Calculated properties

bilayer of α-In2Se3-type Ga2Te3 (fourfold side down) on α-In2Se3-type Ga2Te3 (fourfold side up) midway between AcBbA BcCaB and AcBbA CaAbC stacking, stacking listed bottom to top, anions in uppercase / rev-vdW-DF2 (remark: not checked against measurements; rough, as the gap is nearly or fully closed; a layer's own planes slip at some shifts, so it may keep its form only by symmetry; sensitive to the choice of valence shells) / ΔE_stack vs. AcBbA BcCaB: 21.23 meV per unit cell / perpendicular distance between facing atomic planes of neighbouring layers: 3.548 Å
bilayer of α-In2Se3-type Al2Te3 (fourfold side down) on α-In2Se3-type Al2Te3 (fourfold side up) midway between AcBbA BcCaB and AcBbA CaAbC stacking, stacking listed bottom to top, anions in uppercase / r2SCAN+rVV10 (remark: not checked against measurements) / ΔE_stack vs. AcBbA BcCaB: 17.06 meV per unit cell / perpendicular distance between facing atomic planes of neighbouring layers: 3.751 Å